Simulation summary

[r²SCAN] IrCuBe₂ [Fm3̄m, no. 225]: net magnetic moment = 0.00 μB/atom
[r²SCAN] TaWCoSn [I4/mmm, no. 139]: net magnetic moment = 0.00 μB/atom